DFT results

Formula & Symmetry & Case & Functional & Computed band gap [eV] \\
\hline
BTe$_{3}$O$_{3}$F$_{15}$ & P6$_{3}$/m & biaxial ε$_{∥}$ = -1.5%, (0001) plane & evGW0@r2SCAN & 9.66 \\
PdAl & P213 & - & HSE06 & 0.00 \\